| compound | symmetry | system | theory | remark | result |
|---|---|---|---|---|---|
| hcp Ru | P63/mmc | Ge migration by the vacancy mechanism, path: the lowest for long-range travel, on Ru's site, paired with a vacancy of Ru | RPBE | a rival form or path lies close; the same calculation in PBEsol missed its lab check | activation volume for migration (positive when the barrier increases with pressure) 2.3 Å^3; rate of change of the diffusion barrier with equibiaxial tensile strain in the (001) plane -80 meV/%; smallest signed change in migration barrier per unit tensile strain over all orientations, uniaxial stress along [100] -67 meV/%; upper limit over orientations of the slope of hopping barrier versus tensile strain, uniaxial loading along [100] 45 meV/% |
| germanium (Ge) | - | K diffusing interstitially, path: the lowest for long-range travel, charge +1 | HSE06 | the same calculation in r2SCAN missed its lab check | activation volume for migration (positive when the barrier increases with pressure) 4.6 Å^3; rate of change of the diffusion barrier with equibiaxial tensile strain in the (001) plane -27 meV/%; smallest signed change in migration barrier per unit tensile strain over all orientations, uniaxial stress along [110] -74 meV/%; upper limit over orientations of the slope of hopping barrier versus tensile strain, uniaxial loading along [110] 47 meV/% |
| diamond (carbon) | - | Be diffusing interstitially, path: the lowest for long-range travel, charge +2 | r2SCAN | this method missed its lab check | activation volume for migration (positive when the barrier increases with pressure) 1.3 Å^3; rate of change of the diffusion barrier with equibiaxial tensile strain in the (001) plane -65 meV/%; smallest signed change in migration barrier per unit tensile strain over all orientations, uniaxial stress along [110] -72 meV/%; upper limit over orientations of the slope of hopping barrier versus tensile strain, uniaxial loading along [110] 8 meV/% |
| bixbyite In2O3 | Ia-3 | Ca migration by the vacancy mechanism, path: the lowest for long-range travel, on In's site, paired with a vacancy of In, charge -4 | HSE06 | the pair may not be bound; a rival form or path lies close; not checked against measurements | activation volume for migration (positive when the barrier increases with pressure) -0.2 Å^3; lowest slope of migration energy vs. tensile biaxial strain in the (001) plane among hop orientations -70 meV/%; dE_m/dε for in-plane biaxial strain, (001) plane (ε > 0 in tension, max. over orientations) 103 meV/%; smallest signed change in migration barrier per unit tensile strain over all orientations, uniaxial stress along [110] -32 meV/%; upper limit over orientations of the slope of hopping barrier versus tensile strain, uniaxial loading along [110] 102 meV/% |
| HfO2 | Pca21 | He migration by the interstitial mechanism, path: the lowest for long-range travel along one line, charge 0 | r2SCAN | a rival form or path lies close; not checked against measurements | activation volume for migration (positive when the barrier increases with pressure) 4.5 Å^3; rate of change of the diffusion barrier with equibiaxial tensile strain in the (001) plane -172 meV/%; strain sensitivity of the diffusion (migration) barrier, ∂Em/∂ε, uniaxial stress along [100], tension positive -75 meV/% |
| magnesium oxide (MgO) | - | P diffusing interstitially, path: the lowest for long-range travel, charge +3 | PBEsol | a rival form or path lies close; not checked against measurements | activation volume for migration (positive when the barrier increases with pressure) 3.3 Å^3; lowest slope of migration energy vs. tensile biaxial strain in the (001) plane among hop orientations -152 meV/%; dE_m/dε for in-plane biaxial strain, (001) plane (ε > 0 in tension, max. over orientations) 8 meV/%; smallest signed change in migration barrier per unit tensile strain over all orientations, uniaxial stress along [110] -102 meV/%; upper limit over orientations of the slope of hopping barrier versus tensile strain, uniaxial loading along [110] 46 meV/% |
| silver (Ag) | - | Ag-vacancy-assisted migration of Ag-site Ni, path: the lowest for long-range travel | PBEsol | a rival form or path lies close; this method missed its lab check | activation volume for migration (positive when the barrier increases with pressure) 3.2 Å^3; lowest slope of migration energy vs. tensile biaxial strain in the (111) plane among hop orientations -38 meV/%; dE_m/dε for in-plane biaxial strain, (111) plane (ε > 0 in tension, max. over orientations) -15 meV/%; smallest signed change in migration barrier per unit tensile strain over all orientations, uniaxial stress along [100] -53 meV/%; upper limit over orientations of the slope of hopping barrier versus tensile strain, uniaxial loading along [100] 21 meV/% |
| fluorite-type cobalt disilicide | - | Co-vacancy-assisted migration of Co-site Pt, path: the lowest for long-range travel | PBEsol | a rival form or path lies close; not checked against measurements | activation volume for migration (positive when the barrier increases with pressure) 6.2 Å^3; lowest slope of migration energy vs. tensile biaxial strain in the (001) plane among hop orientations -105 meV/%; dE_m/dε for in-plane biaxial strain, (001) plane (ε > 0 in tension, max. over orientations) 13 meV/%; smallest signed change in migration barrier per unit tensile strain over all orientations, uniaxial stress along [100] -63 meV/%; upper limit over orientations of the slope of hopping barrier versus tensile strain, uniaxial loading along [100] 11 meV/% |
| sphalerite (zinc sulfide) | - | P diffusing interstitially, path: the lowest for long-range travel, charge -1 | HSE06 | a rival form or path lies close; not checked against measurements | activation volume for migration (positive when the barrier increases with pressure) 0.6 Å^3; lowest slope of migration energy vs. tensile biaxial strain in the (001) plane among hop orientations -39 meV/%; dE_m/dε for in-plane biaxial strain, (001) plane (ε > 0 in tension, max. over orientations) 57 meV/%; smallest signed change in migration barrier per unit tensile strain over all orientations, uniaxial stress along [110] -34 meV/%; upper limit over orientations of the slope of hopping barrier versus tensile strain, uniaxial loading along [110] 63 meV/% |
| monoclinic zirconia | - | Ru diffusing interstitially, path: the lowest for long-range travel within one plane, charge +1 | HSE06 | a rival form or path lies close; not checked against measurements | activation volume for migration (positive when the barrier increases with pressure) 2.4 Å^3 |
| hexagonal close-packed titanium | - | Ti-vacancy-assisted migration of Ti-site Ru, path: the lowest for long-range travel | PBEsol | a rival form or path lies close; this method missed its lab check | activation volume for migration (positive when the barrier increases with pressure) 0.2 Å^3; rate of change of the diffusion barrier with equibiaxial tensile strain in the (001) plane 4 meV/%; smallest signed change in migration barrier per unit tensile strain over all orientations, uniaxial stress along [100] -35 meV/%; upper limit over orientations of the slope of hopping barrier versus tensile strain, uniaxial loading along [100] 50 meV/% |
| ordered Hf₀.₅Zr₀.₅O₂ | Pc, No. 7 | H diffusing interstitially, an ordered alloy, path: the lowest for long-range travel within one plane, charge +1 | HSE06 | a rival form or path lies close; not checked against measurements | activation volume for migration (positive when the barrier increases with pressure) 0.7 Å^3; rate of change of the diffusion barrier with equibiaxial tensile strain in the (001) plane -47 meV/%; strain sensitivity of the diffusion (migration) barrier, ∂Em/∂ε, uniaxial stress along [100], tension positive -22 meV/% |
| platinum (Pt) | - | Pt-vacancy-assisted migration of Pt-site Cu, path: the lowest for long-range travel | RPBE | a rival form or path lies close; the same calculation in PBEsol missed its lab check | activation volume for migration (positive when the barrier increases with pressure) 2.4 Å^3; lowest slope of migration energy vs. tensile biaxial strain in the (111) plane among hop orientations -51 meV/%; dE_m/dε for in-plane biaxial strain, (111) plane (ε > 0 in tension, max. over orientations) -17 meV/%; smallest signed change in migration barrier per unit tensile strain over all orientations, uniaxial stress along [100] -73 meV/%; upper limit over orientations of the slope of hopping barrier versus tensile strain, uniaxial loading along [100] 28 meV/% |
| silicon (Si) | - | Ga diffusing interstitially, path: the lowest for long-range travel, charge +1 | r2SCAN | this method missed its lab check | activation volume for migration (positive when the barrier increases with pressure) 2.8 Å^3; rate of change of the diffusion barrier with equibiaxial tensile strain in the (001) plane -22 meV/%; smallest signed change in migration barrier per unit tensile strain over all orientations, uniaxial stress along [110] -64 meV/%; upper limit over orientations of the slope of hopping barrier versus tensile strain, uniaxial loading along [110] 44 meV/% |
| wurtzite GaN | P63mc | Zn migration by the interstitial mechanism, path: the lowest for long-range travel within one plane, charge +2 | PBEsol | a rival form or path lies close; not checked against measurements | activation volume for migration (positive when the barrier increases with pressure) 3.9 Å^3; rate of change of the diffusion barrier with equibiaxial tensile strain in the (001) plane -47 meV/%; smallest signed change in migration barrier per unit tensile strain over all orientations, uniaxial stress along [100] -48 meV/%; upper limit over orientations of the slope of hopping barrier versus tensile strain, uniaxial loading along [100] 33 meV/% |
| MnP-type nickel monosilicide | Pnma, No. 62 | Ni-vacancy-assisted migration of Ni-site Mn, path: the lowest for long-range travel | RPBE | a rival form or path lies close; not checked against measurements | activation volume for migration (positive when the barrier increases with pressure) 4.1 Å^3; rate of change of the diffusion barrier with equibiaxial tensile strain in the (001) plane -2 meV/%; strain sensitivity of the diffusion (migration) barrier, ∂Em/∂ε, uniaxial stress along [100], tension positive 32 meV/% |
| iridium (Ir) | - | Ir-vacancy-assisted migration of Ir-site Ag, path: the lowest for long-range travel | RPBE | the same calculation in PBEsol missed its lab check | activation volume for migration (positive when the barrier increases with pressure) 3.6 Å^3; lowest slope of migration energy vs. tensile biaxial strain in the (111) plane among hop orientations -152 meV/%; dE_m/dε for in-plane biaxial strain, (111) plane (ε > 0 in tension, max. over orientations) -70 meV/%; smallest signed change in migration barrier per unit tensile strain over all orientations, uniaxial stress along [100] -178 meV/%; upper limit over orientations of the slope of hopping barrier versus tensile strain, uniaxial loading along [100] 55 meV/% |
| wurtzite AlN | P63mc | Fe migration by the vacancy mechanism, path: the lowest for long-range travel within one plane, on Al's site, paired with a vacancy of Al, charge -3 | HSE06 | a rival form or path lies close; not checked against measurements | activation volume for migration (positive when the barrier increases with pressure) -3.1 Å^3 |
| Cu2O | Pn-3m | Zn migration by the interstitial mechanism, path: the lowest for long-range travel, charge 0 | PBEsol | a rival form or path lies close; not checked against measurements | activation volume for migration (positive when the barrier increases with pressure) 4.8 Å^3; lowest slope of migration energy vs. tensile biaxial strain in the (001) plane among hop orientations -17 meV/%; dE_m/dε for in-plane biaxial strain, (001) plane (ε > 0 in tension, max. over orientations) 4 meV/%; smallest signed change in migration barrier per unit tensile strain over all orientations, uniaxial stress along [110] -54 meV/%; upper limit over orientations of the slope of hopping barrier versus tensile strain, uniaxial loading along [110] 50 meV/% |
| tantalum (Ta) | Im3̄m, No. 229 | Ta-vacancy-assisted migration of Ta-site Au, path: the lowest for long-range travel | r2SCAN | the same calculation in PBEsol missed its lab check | activation volume for migration (positive when the barrier increases with pressure) 1.9 Å^3; lowest slope of migration energy vs. tensile biaxial strain in the (110) plane among hop orientations -46 meV/%; dE_m/dε for in-plane biaxial strain, (110) plane (ε > 0 in tension, max. over orientations) 0 meV/%; strain sensitivity of the diffusion (migration) barrier, ∂Em/∂ε, uniaxial stress along [100], tension positive -6 meV/% |
| anatase titanium dioxide | - | Cl diffusing interstitially, path: the lowest for long-range travel within one plane, charge -1 | HSE06 | a rival form or path lies close; not checked against measurements | activation volume for migration (positive when the barrier increases with pressure) -5.1 Å^3; rate of change of the diffusion barrier with equibiaxial tensile strain in the (001) plane -88 meV/%; smallest signed change in migration barrier per unit tensile strain over all orientations, uniaxial stress along [100] -98 meV/%; upper limit over orientations of the slope of hopping barrier versus tensile strain, uniaxial loading along [100] 28 meV/% |
| niobium (Nb) | - | Nb-vacancy-assisted migration of Nb-site Co, path: the lowest for long-range travel | PBEsol | an unconfirmed saddle; this method missed its lab check | activation volume for migration (positive when the barrier increases with pressure) 2.5 Å^3 |
| cubic Y2O3 | Ia-3 | Mg migration by the interstitial mechanism, path: the lowest for long-range travel, charge +2 | r2SCAN | a rival form or path lies close; not checked against measurements | activation volume for migration (positive when the barrier increases with pressure) -0.3 Å^3; lowest slope of migration energy vs. tensile biaxial strain in the (001) plane among hop orientations -27 meV/%; dE_m/dε for in-plane biaxial strain, (001) plane (ε > 0 in tension, max. over orientations) 28 meV/%; smallest signed change in migration barrier per unit tensile strain over all orientations, uniaxial stress along [110] -54 meV/%; upper limit over orientations of the slope of hopping barrier versus tensile strain, uniaxial loading along [110] 66 meV/% |
| copper (Cu) | - | Cu-vacancy-assisted migration of Cu-site Pt, path: the lowest for long-range travel | r2SCAN | the same calculation in PBEsol missed its lab check | activation volume for migration (positive when the barrier increases with pressure) 0.8 Å^3; lowest slope of migration energy vs. tensile biaxial strain in the (111) plane among hop orientations -28 meV/%; dE_m/dε for in-plane biaxial strain, (111) plane (ε > 0 in tension, max. over orientations) 6 meV/%; smallest signed change in migration barrier per unit tensile strain over all orientations, uniaxial stress along [100] -71 meV/%; upper limit over orientations of the slope of hopping barrier versus tensile strain, uniaxial loading along [100] 34 meV/% |
| gallium arsenide (GaAs) | - | Ga-vacancy-assisted migration of Ga-site Zr, path: the lowest for long-range travel, charge -2 | HSE06 | a rival form or path lies close; the same calculation in r2SCAN missed its lab check | activation volume for migration (positive when the barrier increases with pressure) 8.5 Å^3; lowest slope of migration energy vs. tensile biaxial strain in the (001) plane among hop orientations -93 meV/%; dE_m/dε for in-plane biaxial strain, (001) plane (ε > 0 in tension, max. over orientations) 8 meV/%; smallest signed change in migration barrier per unit tensile strain over all orientations, uniaxial stress along [110] -59 meV/%; upper limit over orientations of the slope of hopping barrier versus tensile strain, uniaxial loading along [110] 31 meV/% |
| quartz (silica) | P3₂21, No. 154 | As diffusing interstitially, path: the lowest for long-range travel along one line, charge -1 | r2SCAN | a rival form or path lies close; depends on the cell's size; not checked against measurements | activation volume for migration (positive when the barrier increases with pressure) 0.2 Å^3; rate of change of the diffusion barrier with equibiaxial tensile strain in the (001) plane -46 meV/%; smallest signed change in migration barrier per unit tensile strain over all orientations, uniaxial stress along [100] -110 meV/%; upper limit over orientations of the slope of hopping barrier versus tensile strain, uniaxial loading along [100] 31 meV/% |
| Mo | Im-3m | Pd migration by the vacancy mechanism, path: the lowest for long-range travel, on Mo's site, paired with a vacancy of Mo | PBEsol | this method missed its lab check | activation volume for migration (positive when the barrier increases with pressure) 0.2 Å^3; lowest slope of migration energy vs. tensile biaxial strain in the (110) plane among hop orientations -73 meV/%; dE_m/dε for in-plane biaxial strain, (110) plane (ε > 0 in tension, max. over orientations) 67 meV/%; strain sensitivity of the diffusion (migration) barrier, ∂Em/∂ε, uniaxial stress along [100], tension positive -1 meV/% |
| CuAu-I ordered In₀.₅Ga₀.₅As | P4̄m2, No. 115 | Na diffusing interstitially, an ordered alloy, path: the lowest for long-range travel within one plane, charge +1 | r2SCAN | a rival form or path lies close; not checked against measurements | activation volume for migration (positive when the barrier increases with pressure) 3.4 Å^3; rate of change of the diffusion barrier with equibiaxial tensile strain in the (001) plane -10 meV/%; lowest slope of migration energy versus tensile strain among orientations, uniaxial stress along [100] (tetragonal axes) -33 meV/%; largest (most positive) strain coefficient of the migration barrier over all orientations, uniaxial tension along tetragonal [100] 23 meV/% |
| rhodium (Rh) | - | Rh-vacancy-assisted migration of Rh-site Ge, path: the lowest for long-range travel | PBEsol | this method missed its lab check | activation volume for migration (positive when the barrier increases with pressure) 2.3 Å^3; lowest slope of migration energy vs. tensile biaxial strain in the (111) plane among hop orientations -87 meV/%; dE_m/dε for in-plane biaxial strain, (111) plane (ε > 0 in tension, max. over orientations) -18 meV/%; smallest signed change in migration barrier per unit tensile strain over all orientations, uniaxial stress along [100] -103 meV/%; upper limit over orientations of the slope of hopping barrier versus tensile strain, uniaxial loading along [100] 27 meV/% |
| nickel (Ni) | - | O diffusing interstitially, path: the lowest for long-range travel | PBEsol | a rival form or path lies close; the same calculation in RPBE missed its lab check | activation volume for migration (positive when the barrier increases with pressure) -0.2 Å^3; lowest slope of migration energy vs. tensile biaxial strain in the (111) plane among hop orientations -117 meV/%; dE_m/dε for in-plane biaxial strain, (111) plane (ε > 0 in tension, max. over orientations) 45 meV/%; strain sensitivity of the diffusion (migration) barrier, ∂Em/∂ε, uniaxial stress along [100], tension positive 1 meV/% |
| 3C-SiC | F-43m | O migration by the vacancy mechanism, path: the lowest for long-range travel, on C's site, paired with a vacancy of C, charge +2 | PBEsol | a rival form or path lies close; not checked against measurements | activation volume for migration (positive when the barrier increases with pressure) 4.1 Å^3; lowest slope of migration energy vs. tensile biaxial strain in the (001) plane among hop orientations -185 meV/%; dE_m/dε for in-plane biaxial strain, (001) plane (ε > 0 in tension, max. over orientations) -9 meV/%; smallest signed change in migration barrier per unit tensile strain over all orientations, uniaxial stress along [110] -156 meV/%; upper limit over orientations of the slope of hopping barrier versus tensile strain, uniaxial loading along [110] 125 meV/% |
| β-gallium oxide | - | Ga-vacancy-assisted migration of Ga-site Mg, path: the lowest for long-range travel along one line, charge -4 | HSE06 | the pair may not be bound; a rival form or path lies close; not checked against measurements | activation volume for migration (positive when the barrier increases with pressure) -3.3 Å^3; rate of change of the diffusion barrier with equibiaxial tensile strain in the (001) plane 44 meV/%; strain sensitivity of the diffusion (migration) barrier, ∂Em/∂ε, uniaxial stress along [100], tension positive 100 meV/% |